Relaxed structures from a DFT study of Sn substituting for Cu at the Σ5 (310)[001] symmetric tilt grain boundary in θ-CuAl2

They can include metastable forms and reference structures, such as a clean host or a free molecule. Learned potentials proposed many of the starting structures, and made any amorphous part.

A periodic cell (Al112Cu55Sn), relaxed in r2SCAN with the first 28 atoms held:
168
Lattice="9.5995 0 0 -2.3999 9.4891 0 0 0 26.7024" pbc="T T T"
Cu 1.197 1.057 0
Cu 3.603 1.057 0
Cu 5.996 1.057 0
Cu 8.403 1.057 0
Al 0 3.394 0
Al 4.8 3.394 0
Al 2.4 5.23 0
Al 7.2 5.23 0
Al 0 6.384 0
Al 4.8 6.384 0
Al 2.4 8.301 0
Al 7.2 8.301 0
Al 0 8.804 1.514
Al 4.8 8.804 1.514
Al 2.4 2.554 1.641
Al 7.2 2.554 1.641
Cu -1.173 4.744 1.987
Cu 1.174 4.744 1.987
Cu 3.627 4.744 1.987
Cu 5.973 4.744 1.987
Cu -1.173 4.744 24.716
Cu 1.174 4.744 24.716
Cu 3.627 4.744 24.716
Cu 5.973 4.744 24.716
Al 2.4 2.554 25.062
Al 7.2 2.554 25.062
Al 0 8.804 25.188
Al 4.8 8.804 25.188
Al -0.007 0.735 2.235
Al 4.795 0.741 2.236
Al 2.387 6.949 2.266
Al 7.183 6.949 2.267
Al -0.027 3.115 3.506
Al 4.778 3.119 3.517
Al -0.018 6.316 3.595
Al 4.785 6.314 3.604
Cu -1.222 8.569 3.775
Cu 1.171 8.58 3.765
Cu 3.579 8.571 3.776
Cu 5.971 8.575 3.774
Al 2.372 1.314 4.073
Al 7.171 1.315 4.067
Al 2.381 4.498 4.206
Al 7.178 4.498 4.206
Al 2.347 6.949 5.332
Al 7.137 6.944 5.346
Al -0.036 0.605 5.448
Al 4.768 0.606 5.443
Cu 1.161 2.839 5.711
Cu 3.559 2.836 5.738
Cu 5.958 2.839 5.728
Cu 8.353 2.829 5.72
Al -0.081 5.073 5.965
Al 4.736 5.086 5.974
Al -0.065 8.324 6.012
Al 4.743 8.307 6.027
Al 2.356 1.208 7.289
Al 7.151 1.203 7.287
Al 2.329 4.439 7.311
Al 7.129 4.418 7.328
Cu 1.091 6.689 7.502
Cu -1.3 6.687 7.57
Cu 3.513 6.666 7.577
Cu 5.915 6.68 7.579
Al -0.059 2.521 7.933
Al 2.327 8.914 7.856
Al 7.12 8.914 7.863
Al 4.753 2.547 7.972
Al -0.16 4.983 8.983
Al 4.758 5.004 9.048
Al -0.103 8.204 9.21
Al 4.717 8.203 9.201
Cu 5.972 0.92 9.541
Cu 1.15 0.923 9.556
Cu 3.549 0.918 9.574
Cu 8.354 0.936 9.562
Al 2.313 3.13 9.623
Al 7.139 3.209 9.728
Al 2.187 6.529 9.671
Al 7.122 6.39 9.815
Al 4.807 2.448 11.065
Al -0.068 2.537 11.111
Cu 1.035 4.779 11.054
Al 2.423 8.764 11.127
Al 7.251 8.79 11.121
Cu 5.949 4.76 11.393
Cu 8.296 4.756 11.39
Sn 3.392 4.898 11.646
Al 5.022 7.164 11.649
Al -0.011 6.991 11.671
Al 2.415 0.75 11.873
Al 7.239 0.717 11.861
Al 0.192 4.496 13.293
Al 4.812 1.142 13.423
Al 0.099 1.182 13.39
Al 7.539 3.081 13.424
Al 7.195 6.087 13.386
Cu -1.172 8.423 13.368
Cu 1.224 8.454 13.357
Cu 3.658 8.47 13.375
Cu 6.058 8.463 13.41
Al 4.994 3.776 13.473
Al 2.388 2.963 13.871
Al 2.424 6.351 13.883
Al 7.256 0.686 14.919
Al 2.422 0.52 14.992
Al -0.047 6.948 15.052
Al 4.903 6.943 15.057
Cu -1.181 4.717 15.321
Cu 1.26 4.725 15.413
Cu 3.656 4.718 15.369
Cu 6.072 4.735 15.373
Al 0.015 2.524 15.653
Al 2.452 8.736 15.651
Al 7.208 8.738 15.656
Al 4.819 2.503 15.779
Al 7.237 6.343 16.907
Al 2.443 6.352 16.915
Al 2.418 3.146 17.018
Al 7.242 3.176 17.007
Cu 1.217 0.898 17.206
Cu 3.617 0.874 17.216
Cu 6.037 0.896 17.193
Cu 8.42 0.914 17.191
Al 0.014 8.153 17.486
Al 4.831 8.165 17.478
Al 0.02 4.976 17.599
Al 4.841 4.968 17.609
Al 0.021 2.541 18.762
Al 4.825 2.526 18.774
Al 2.428 8.858 18.865
Al 7.216 8.861 18.857
Cu -1.177 6.63 19.124
Cu 1.222 6.631 19.117
Cu 3.626 6.63 19.116
Cu 6.022 6.633 19.12
Al 7.226 1.179 19.447
Al 2.42 4.393 19.382
Al 7.224 4.394 19.386
Al 2.416 1.172 19.454
Al 0.02 5.057 20.727
Al 4.82 5.057 20.725
Al 0.019 8.261 20.677
Al 4.818 8.268 20.672
Cu 1.219 2.815 20.993
Cu 3.617 2.815 20.989
Cu 6.021 2.816 20.994
Cu 8.418 2.817 20.991
Al 0.016 0.584 21.259
Al 4.819 0.584 21.259
Al 2.416 6.922 21.346
Al 7.212 6.923 21.348
Al 2.413 4.487 22.496
Al 7.212 4.486 22.497
Al 2.415 1.292 22.64
Al 7.215 1.293 22.64
Cu -1.184 8.555 22.926
Cu 1.208 8.552 22.93
Cu 3.617 8.555 22.924
Cu 6.008 8.552 22.929
Al 0.009 6.3 23.094
Al 4.808 6.298 23.092
Al 0.011 3.111 23.2
Al 4.811 3.11 23.201
Al 2.409 6.941 24.438
Al 7.208 6.941 24.438
Al 0.004 0.722 24.463
Al 4.806 0.721 24.463

A periodic cell (Al112Cu55Sn), relaxed in r2SCAN with the first 28 atoms held:
168
Lattice="9.5995 0 0 -2.3999 9.4891 0 0 0 26.7024" pbc="T T T"
Cu 1.197 1.057 0
Cu 3.603 1.057 0
Cu 5.996 1.057 0
Cu 8.403 1.057 0
Al 0 3.394 0
Al 4.8 3.394 0
Al 2.4 5.23 0
Al 7.2 5.23 0
Al 0 6.384 0
Al 4.8 6.384 0
Al 2.4 8.301 0
Al 7.2 8.301 0
Al 0 8.804 1.514
Al 4.8 8.804 1.514
Al 2.4 2.554 1.641
Al 7.2 2.554 1.641
Cu -1.173 4.744 1.987
Cu 1.174 4.744 1.987
Cu 3.627 4.744 1.987
Cu 5.973 4.744 1.987
Cu -1.173 4.744 24.716
Cu 1.174 4.744 24.716
Cu 3.627 4.744 24.716
Cu 5.973 4.744 24.716
Al 2.4 2.554 25.062
Al 7.2 2.554 25.062
Al 0 8.804 25.188
Al 4.8 8.804 25.188
Al 0.001 0.728 2.238
Al 4.8 0.728 2.238
Al 2.399 6.945 2.269
Al 7.198 6.944 2.268
Al -0.004 3.114 3.503
Al 4.796 3.114 3.506
Al -0.002 6.306 3.608
Al 4.797 6.303 3.608
Cu -1.199 8.56 3.777
Cu 1.194 8.563 3.779
Cu 3.602 8.561 3.777
Cu 5.993 8.561 3.779
Al 2.401 1.302 4.066
Al 7.2 1.302 4.065
Al 2.4 4.497 4.205
Al 7.198 4.496 4.206
Al -0.003 0.596 5.443
Al 4.796 0.594 5.446
Al 2.386 6.934 5.358
Al 7.189 6.932 5.36
Cu 1.196 2.832 5.707
Cu 3.594 2.827 5.717
Cu 5.996 2.828 5.71
Cu 8.393 2.827 5.713
Al -0.017 5.071 5.981
Al 4.784 5.069 5.982
Al -0.015 8.28 6.031
Al 4.789 8.28 6.032
Al 2.395 1.196 7.257
Al 7.19 1.197 7.263
Al 2.384 4.41 7.317
Al 7.182 4.406 7.319
Cu 1.171 6.648 7.585
Cu 5.975 6.642 7.586
Cu -1.225 6.651 7.598
Cu 3.574 6.65 7.587
Al 2.378 8.882 7.85
Al 7.193 8.888 7.845
Al 4.79 2.548 7.939
Al -0.012 2.561 7.934
Al -0.057 4.982 9.111
Al 4.749 4.977 9.105
Al -0.006 8.177 9.232
Al 4.788 8.208 9.184
Cu 3.584 0.918 9.528
Cu 5.975 0.92 9.511
Cu 8.378 0.927 9.52
Cu 1.206 0.957 9.494
Al 2.363 3.182 9.691
Al 7.152 3.189 9.697
Al 2.32 6.326 9.782
Al 7.148 6.363 9.812
Al 7.304 8.787 10.931
Al -0.04 2.537 11.016
Al 4.763 2.517 11.075
Al 2.366 8.741 11.07
Cu 1.156 4.738 11.348
Cu 8.325 4.725 11.346
Cu 5.963 4.751 11.336
Cu 3.491 4.647 11.361
Al 4.498 6.846 11.461
Al 7.128 0.849 11.748
Al -0.048 6.935 11.683
Al 2.408 0.703 11.804
Sn 5.956 8.266 13.345
Al 4.777 1.162 13.355
Al 0.113 1.317 13.354
Al 2.423 3.098 13.364
Al 7.118 3.055 13.376
Al -0.034 4.169 13.354
Al 4.766 4.354 13.354
Al 7.286 5.844 13.352
Al 2.304 6.054 13.352
Cu 1.162 8.408 13.354
Cu 3.502 8.392 13.355
Cu -1.184 8.482 13.354
Al 2.405 0.698 14.905
Al 7.127 0.827 14.964
Al -0.054 6.932 15.023
Al 4.496 6.849 15.246
Cu 3.489 4.649 15.346
Cu 1.154 4.738 15.36
Cu 8.322 4.724 15.36
Cu 5.96 4.754 15.372
Al 4.763 2.518 15.631
Al 2.361 8.741 15.639
Al -0.042 2.537 15.69
Al 7.293 8.791 15.771
Al 2.318 6.326 16.924
Al 7.145 6.364 16.893
Al 2.359 3.18 17.016
Al 7.147 3.186 17.01
Cu 3.581 0.918 17.18
Cu 5.972 0.918 17.196
Cu 8.376 0.927 17.189
Cu 1.203 0.955 17.21
Al -0.005 8.178 17.473
Al 4.792 8.21 17.523
Al -0.059 4.983 17.596
Al 4.748 4.978 17.603
Al 4.789 2.55 18.765
Al -0.013 2.563 18.77
Al 2.373 8.881 18.858
Al 7.189 8.886 18.863
Cu 1.17 6.647 19.121
Cu 5.975 6.641 19.12
Cu -1.225 6.651 19.107
Cu 3.574 6.651 19.118
Al 2.392 1.196 19.448
Al 7.186 1.195 19.445
Al 2.383 4.41 19.387
Al 7.183 4.406 19.384
Al -0.02 5.07 20.723
Al 4.781 5.069 20.723
Al -0.014 8.281 20.672
Al 4.789 8.28 20.672
Cu 1.194 2.833 20.996
Cu 3.592 2.826 20.987
Cu 5.994 2.829 20.993
Cu 8.391 2.826 20.991
Al -0.002 0.597 21.26
Al 4.797 0.594 21.258
Al 2.384 6.932 21.347
Al 7.187 6.933 21.345
Al 2.398 4.496 22.497
Al 7.197 4.495 22.496
Al 2.396 1.3 22.636
Al 7.194 1.3 22.639
Cu -1.198 8.56 22.924
Cu 1.194 8.562 22.927
Cu 3.602 8.56 22.924
Cu 5.993 8.561 22.926
Al 0.001 6.306 23.093
Al 4.799 6.304 23.093
Al -0.003 3.114 23.2
Al 4.797 3.115 23.198
Al 2.398 6.944 24.435
Al 7.198 6.944 24.436
Al 0.001 0.725 24.463
Al 4.803 0.725 24.463

A periodic cell (Al112Cu55Sn), relaxed in r2SCAN with the first 28 atoms held:
168
Lattice="9.5995 0 0 -2.3999 9.4891 0 0 0 26.7024" pbc="T T T"
Cu 1.197 1.057 0
Cu 3.603 1.057 0
Cu 5.996 1.057 0
Cu 8.403 1.057 0
Al 0 3.394 0
Al 4.8 3.394 0
Al 2.4 5.23 0
Al 7.2 5.23 0
Al 0 6.384 0
Al 4.8 6.384 0
Al 2.4 8.301 0
Al 7.2 8.301 0
Al 0 8.804 1.514
Al 4.8 8.804 1.514
Al 2.4 2.554 1.641
Al 7.2 2.554 1.641
Cu -1.173 4.744 1.987
Cu 1.174 4.744 1.987
Cu 3.627 4.744 1.987
Cu 5.973 4.744 1.987
Cu -1.173 4.744 24.716
Cu 1.174 4.744 24.716
Cu 3.627 4.744 24.716
Cu 5.973 4.744 24.716
Al 2.4 2.554 25.062
Al 7.2 2.554 25.062
Al 0 8.804 25.188
Al 4.8 8.804 25.188
Al -0.002 0.728 2.238
Al 4.801 0.732 2.238
Al 2.403 6.947 2.266
Al 7.201 6.942 2.267
Al -0.008 3.109 3.5
Al 4.803 3.113 3.51
Al -0.004 6.309 3.596
Al 4.803 6.304 3.604
Cu -1.197 8.558 3.773
Cu 1.196 8.566 3.776
Cu 3.604 8.561 3.777
Cu 5.997 8.559 3.775
Al 2.406 1.301 4.066
Al 7.204 1.3 4.063
Al 2.398 4.486 4.194
Al 7.198 4.486 4.202
Al 2.394 6.938 5.346
Al 0 0.587 5.441
Al 7.191 6.927 5.359
Al 4.802 0.587 5.453
Cu 1.196 2.816 5.699
Cu 3.605 2.822 5.727
Cu 6.001 2.818 5.721
Cu 8.395 2.82 5.722
Al -0.033 5.074 5.959
Al 4.819 5.075 5.974
Al -0.009 8.28 6.024
Al 4.806 8.273 6.028
Al 2.389 4.506 7.153
Al 2.402 1.18 7.264
Al 7.193 1.169 7.266
Al 7.187 4.407 7.318
Cu -1.207 6.639 7.593
Cu 5.996 6.636 7.596
Cu 1.185 6.672 7.565
Cu 3.605 6.654 7.578
Al 7.185 8.863 7.85
Al -0.014 2.526 7.934
Al 2.401 8.87 7.871
Al 4.814 2.553 7.971
Al -0.008 4.983 9.094
Al 4.787 5.011 9.182
Al -0.011 8.152 9.237
Al 4.79 8.127 9.261
Al 2.333 3.244 9.416
Cu 1.179 0.883 9.499
Cu 3.594 0.944 9.545
Cu 6.003 0.872 9.527
Cu 8.374 0.889 9.528
Al 7.233 3.217 9.662
Al 2.41 6.343 9.769
Al 7.198 6.327 9.82
Al -0.093 2.499 11.013
Al 5.086 2.506 11.073
Al 2.429 8.697 11.086
Al 7.073 8.69 11.075
Cu 1.231 4.823 11.261
Cu 6 4.746 11.366
Cu 8.371 4.695 11.405
Al 2.336 0.196 11.657
Al -0.039 6.874 11.674
Al 4.707 6.851 11.707
Al 7.164 0.679 11.863
Sn 2.631 2.88 12.078
Al 7.056 3.166 13.347
Al 0.114 4.043 13.344
Al 4.587 4.495 13.266
Al 7.15 6.075 13.331
Cu -1.281 8.341 13.349
Cu 5.941 8.422 13.348
Al 0.014 1.143 13.371
Al 4.733 1.099 13.396
Al 2.289 6.069 13.389
Cu 1.174 8.341 13.36
Cu 3.561 8.386 13.359
Al 2.364 2.759 14.665
Al 7.166 0.7 14.854
Al 2.356 0.212 15.032
Al -0.076 6.888 15.037
Al 4.786 6.954 15.035
Cu 5.972 4.748 15.293
Cu 8.32 4.719 15.279
Cu 1.155 4.777 15.43
Cu 3.546 4.789 15.447
Al 4.865 2.561 15.633
Al 2.433 8.7 15.64
Al 7.076 8.708 15.641
Al -0.129 2.551 15.704
Al 7.158 6.336 16.884
Al 7.148 3.227 17.003
Al 2.359 6.382 16.953
Cu 5.968 0.934 17.148
Cu 1.166 0.933 17.169
Cu 3.567 0.947 17.168
Cu 8.353 0.927 17.168
Al 2.354 3.262 17.238
Al -0.026 8.182 17.47
Al 4.767 8.194 17.488
Al -0.061 4.997 17.61
Al 4.782 5.013 17.61
Al -0.037 2.547 18.77
Al 4.787 2.556 18.759
Al 2.367 8.903 18.838
Al 7.163 8.892 18.837
Cu -1.233 6.664 19.1
Cu 1.161 6.679 19.138
Cu 3.576 6.682 19.139
Cu 5.972 6.658 19.114
Al 2.375 1.198 19.44
Al 7.17 1.198 19.424
Al 7.175 4.416 19.375
Al 2.375 4.496 19.518
Al -0.048 5.084 20.734
Al 4.799 5.085 20.732
Al -0.022 8.295 20.677
Al 4.788 8.303 20.672
Cu 1.183 2.832 21
Cu 3.588 2.83 20.993
Cu 5.987 2.835 20.987
Cu 8.381 2.831 20.983
Al -0.008 0.596 21.249
Al 4.791 0.602 21.255
Al 7.179 6.936 21.343
Al 2.379 6.943 21.36
Al 2.394 4.496 22.508
Al 7.196 4.498 22.5
Al 2.388 1.304 22.636
Al 7.192 1.305 22.633
Cu -1.202 8.563 22.924
Cu 1.191 8.57 22.931
Cu 3.599 8.567 22.924
Cu 5.99 8.567 22.926
Al -0.003 6.311 23.101
Al 4.802 6.311 23.102
Al -0.012 3.116 23.2
Al 4.795 3.115 23.199
Al 2.398 6.947 24.437
Al 7.196 6.947 24.436
Al -0.001 0.727 24.464
Al 4.801 0.731 24.466

A slab (Al112Cu55Sn), relaxed in r2SCAN with the first 28 atoms held:
168
Lattice="9.5995 0 0 -2.3999 9.4891 0 0 0 38.23" pbc="T T F"
Cu -1.171 4.779 16.171
Cu 1.175 4.779 16.171
Cu 3.628 4.779 16.171
Cu 5.974 4.779 16.171
Al 2.402 2.585 16.505
Al 7.201 2.585 16.505
Al 0.002 8.845 16.641
Al 4.801 8.845 16.641
Al 0.002 6.408 18.136
Al 4.801 6.408 18.136
Cu 1.198 1.093 18.152
Cu 3.605 1.093 18.152
Cu 5.998 1.093 18.152
Cu 8.405 1.093 18.152
Al 0.002 3.423 18.158
Al 4.801 3.423 18.158
Al 2.402 5.254 18.166
Al 7.201 5.254 18.166
Al 2.402 8.339 18.163
Al 7.201 8.339 18.163
Al 0.002 8.835 19.67
Al 4.801 8.835 19.67
Al 2.402 2.576 19.808
Al 7.201 2.576 19.808
Cu -1.171 4.767 20.154
Cu 1.176 4.767 20.154
Cu 3.628 4.767 20.154
Cu 5.975 4.767 20.154
Sn 3.538 4.67 5.845
Al 2.42 0.099 6.514
Al 7.217 0.201 6.525
Al -0.034 6.899 6.598
Al 4.981 7.02 6.658
Cu 1.178 4.736 6.773
Cu 5.971 4.746 6.817
Cu 8.397 4.725 6.79
Al 2.432 8.736 7.142
Al -0.006 2.602 7.182
Al 7.218 8.769 7.153
Al 4.832 2.605 7.252
Al 2.391 6.328 8.291
Al 7.22 6.328 8.298
Al 2.388 3.221 8.377
Al 7.212 3.219 8.387
Cu 1.209 0.976 8.629
Cu 3.594 0.981 8.608
Cu 6.011 0.968 8.64
Cu 8.406 0.979 8.644
Al 0.022 5.048 9.016
Al 4.781 5.062 8.991
Al 0.001 8.248 8.98
Al 4.804 8.278 9.022
Al -0.001 2.602 10.181
Al 4.795 2.61 10.166
Al 2.392 8.933 10.28
Al 7.213 8.927 10.287
Cu -1.201 6.687 10.548
Cu 3.6 6.687 10.522
Cu 6.01 6.687 10.547
Cu 1.198 6.705 10.559
Al 7.208 4.445 10.783
Al 2.397 4.459 10.764
Al 2.404 1.229 10.879
Al 7.201 1.233 10.887
Al 4.794 5.129 12.147
Al 0.002 8.327 12.119
Al 4.804 8.319 12.114
Al -0.003 5.124 12.151
Cu 1.203 2.886 12.409
Cu 3.596 2.891 12.393
Cu 5.997 2.887 12.404
Cu 8.4 2.879 12.411
Al 0.003 0.635 12.693
Al 4.799 0.635 12.686
Al 2.402 6.978 12.776
Al 7.207 6.979 12.786
Al 2.397 4.547 13.941
Al 7.2 4.538 13.942
Al 7.198 1.348 14.065
Al 2.404 1.352 14.059
Cu -1.196 8.603 14.368
Cu 1.198 8.605 14.375
Cu 3.602 8.605 14.365
Cu 5.997 8.601 14.374
Al 0 6.342 14.544
Al 4.796 6.342 14.534
Al 0.002 3.154 14.632
Al 4.795 3.161 14.623
Al -0.002 0.769 15.912
Al 4.799 0.773 15.91
Al 2.401 6.986 15.892
Al 7.198 6.984 15.894
Al 0 0.747 20.406
Al 4.801 0.748 20.408
Al 2.402 6.97 20.433
Al 7.203 6.969 20.433
Al 0.005 3.137 21.675
Al 4.805 3.138 21.676
Al 0.004 6.318 21.792
Al 4.802 6.318 21.792
Cu -1.192 8.579 21.953
Cu 1.201 8.578 21.955
Cu 3.608 8.578 21.953
Cu 6.001 8.578 21.954
Al 2.406 1.325 22.241
Al 7.204 1.325 22.241
Al 2.402 4.528 22.38
Al 7.201 4.528 22.381
Al 0.007 0.614 23.629
Al 4.808 0.615 23.627
Al 2.411 6.952 23.565
Al 7.21 6.952 23.565
Cu 1.209 2.856 23.891
Cu 3.606 2.86 23.892
Cu 6.009 2.856 23.892
Cu 8.406 2.86 23.891
Al 0.009 5.103 24.183
Al 4.809 5.104 24.183
Al 0.006 8.293 24.216
Al 4.806 8.294 24.215
Al 2.413 1.215 25.431
Al 7.213 1.215 25.431
Al 2.41 4.421 25.534
Al 7.209 4.421 25.534
Cu -1.186 6.67 25.812
Cu 1.212 6.67 25.808
Cu 3.614 6.67 25.812
Cu 6.012 6.671 25.807
Al 2.414 8.91 26.046
Al 7.214 8.91 26.048
Al 0.011 2.598 26.122
Al 4.811 2.599 26.121
Al 0.016 5.009 27.337
Al 4.816 5.008 27.337
Al 0.017 8.225 27.449
Al 4.818 8.225 27.449
Cu 1.22 0.973 27.669
Cu 3.612 0.972 27.667
Cu 6.02 0.973 27.669
Cu 8.412 0.973 27.667
Al 2.413 3.206 27.942
Al 7.212 3.206 27.941
Al 2.411 6.371 28.045
Al 7.211 6.372 28.045
Al 0.012 2.52 29.244
Al 4.813 2.521 29.244
Al 2.419 8.832 29.189
Al 7.219 8.832 29.189
Cu -1.182 4.742 29.587
Cu 1.209 4.742 29.586
Cu 3.618 4.743 29.587
Cu 6.009 4.743 29.584
Al 2.416 0.626 29.929
Al 7.216 0.625 29.928
Al 0.012 6.977 29.862
Al 4.813 6.978 29.862
Al 2.413 6.384 31.025
Al 7.212 6.382 31.027
Al 2.418 3.046 31.087
Al 7.217 3.045 31.086
Cu -1.196 8.515 31.418
Cu 1.224 8.515 31.417
Cu 3.604 8.516 31.418
Cu 6.024 8.514 31.418
Al 0.013 1.192 31.631
Al 4.812 1.194 31.629
Al 0.019 3.906 31.701
Al 4.82 3.909 31.702

A slab (Al112Cu55Sn), relaxed in r2SCAN with the first 28 atoms held:
168
Lattice="9.5995 0 0 -2.3999 9.4891 0 0 0 38.23" pbc="T T F"
Cu -1.171 4.779 16.171
Cu 1.175 4.779 16.171
Cu 3.628 4.779 16.171
Cu 5.974 4.779 16.171
Al 2.402 2.585 16.505
Al 7.201 2.585 16.505
Al 0.002 8.845 16.641
Al 4.801 8.845 16.641
Al 0.002 6.408 18.136
Al 4.801 6.408 18.136
Cu 1.198 1.093 18.152
Cu 3.605 1.093 18.152
Cu 5.998 1.093 18.152
Cu 8.405 1.093 18.152
Al 0.002 3.423 18.158
Al 4.801 3.423 18.158
Al 2.402 5.254 18.166
Al 7.201 5.254 18.166
Al 2.402 8.339 18.163
Al 7.201 8.339 18.163
Al 0.002 8.835 19.67
Al 4.801 8.835 19.67
Al 2.402 2.576 19.808
Al 7.201 2.576 19.808
Cu -1.171 4.767 20.154
Cu 1.176 4.767 20.154
Cu 3.628 4.767 20.154
Cu 5.975 4.767 20.154
Al 2.418 0.094 6.523
Al 7.204 0.114 6.534
Al 0.015 6.897 6.608
Al 4.817 6.891 6.649
Cu 1.186 4.737 6.836
Cu 8.39 4.746 6.779
Cu 5.925 4.757 6.807
Al 0.013 2.622 7.199
Al 4.78 2.679 7.243
Al 2.42 8.691 7.164
Al 7.205 8.754 7.152
Al 7.193 3.217 8.341
Al 2.41 6.264 8.321
Al 7.197 6.33 8.294
Al 2.403 3.242 8.367
Cu 1.209 0.959 8.632
Cu 3.598 0.977 8.601
Cu 6.008 0.955 8.624
Cu 8.402 0.993 8.632
Al -0.009 5.059 9.039
Al 4.776 5.062 8.98
Al 0.003 8.233 8.98
Al 4.819 8.257 9.008
Al 0.014 2.606 10.168
Al 4.809 2.593 10.156
Al 2.405 8.915 10.271
Al 7.207 8.926 10.284
Cu -1.201 6.695 10.566
Cu 1.205 6.697 10.563
Cu 3.605 6.684 10.557
Cu 6.01 6.687 10.551
Al 7.215 4.444 10.754
Al 2.399 4.455 10.781
Al 2.407 1.227 10.869
Al 7.214 1.216 10.876
Al 4.809 5.116 12.138
Al 0.007 8.325 12.118
Al 4.809 8.315 12.118
Al -0.001 5.123 12.155
Cu 1.207 2.878 12.41
Cu 3.606 2.877 12.394
Cu 6.01 2.876 12.387
Cu 8.406 2.877 12.406
Al 0.007 0.635 12.697
Al 4.806 0.628 12.679
Al 2.405 6.974 12.784
Al 7.207 6.974 12.786
Al 2.399 4.533 13.942
Al 7.199 4.531 13.943
Al 2.409 1.349 14.066
Al 7.202 1.348 14.069
Cu -1.193 8.599 14.372
Cu 1.202 8.601 14.369
Cu 3.607 8.6 14.368
Cu 6.001 8.597 14.372
Al 0.002 6.339 14.545
Al 4.802 6.335 14.534
Al 0.004 3.151 14.633
Al 4.805 3.155 14.622
Al -0.002 0.767 15.91
Al 4.8 0.772 15.907
Al 2.403 6.985 15.896
Al 7.2 6.983 15.898
Al 0.002 0.748 20.409
Al 4.799 0.752 20.403
Al 2.402 6.972 20.436
Al 7.202 6.973 20.436
Al 0.003 3.139 21.679
Al 4.805 3.137 21.675
Al 0.002 6.323 21.789
Al 4.801 6.321 21.791
Cu -1.193 8.581 21.959
Cu 1.199 8.585 21.951
Cu 3.606 8.586 21.95
Cu 5.999 8.58 21.959
Al 2.401 1.327 22.247
Al 7.204 1.328 22.252
Al 2.401 4.529 22.378
Al 7.201 4.532 22.382
Al 0.003 0.619 23.635
Al 4.805 0.617 23.636
Al 7.207 6.95 23.571
Al 2.409 6.957 23.552
Cu 1.203 2.862 23.893
Cu 3.604 2.864 23.888
Cu 6.007 2.864 23.896
Cu 8.401 2.865 23.898
Al -0.004 5.109 24.178
Al 4.811 5.109 24.185
Al 0.004 8.295 24.213
Al 4.803 8.294 24.212
Al 2.406 1.217 25.428
Al 7.209 1.209 25.429
Al 2.405 4.436 25.511
Al 7.206 4.42 25.559
Cu -1.19 6.675 25.825
Cu 1.206 6.675 25.791
Cu 3.607 6.679 25.798
Cu 6.005 6.677 25.824
Al 0.003 2.596 26.127
Al 4.808 2.601 26.118
Al 2.413 8.91 26.062
Al 7.203 8.915 26.058
Al 0.002 5.008 27.335
Al 4.81 5.011 27.335
Al 0.027 8.204 27.472
Al 4.794 8.217 27.474
Cu 1.212 0.957 27.669
Cu 3.607 0.97 27.66
Cu 6.018 0.986 27.682
Cu 8.394 0.977 27.687
Al 2.4 3.199 27.903
Al 7.205 3.211 27.995
Al 2.404 6.378 28.042
Al 7.202 6.361 28.067
Al 2.429 8.819 29.194
Al 7.188 8.823 29.196
Al 0.019 2.522 29.26
Al 4.787 2.522 29.259
Cu 1.205 4.74 29.545
Cu 3.599 4.735 29.544
Cu -1.184 4.743 29.636
Cu 5.988 4.738 29.632
Al 2.411 0.514 29.889
Al 0.065 6.945 29.906
Al 4.733 6.943 29.897
Al 7.2 0.702 29.986
Al 2.404 2.912 30.893
Al 7.193 6.396 31.032
Al 7.206 3.104 31.206
Al 2.407 6.209 31.316
Cu -1.208 8.498 31.432
Cu 1.231 8.472 31.433
Cu 3.584 8.488 31.413
Cu 5.998 8.508 31.407
Al -0.019 1.181 31.636
Al 4.811 1.173 31.63
Al 0.09 3.98 31.745
Al 4.723 3.973 31.745
Sn 2.405 4.256 33.438
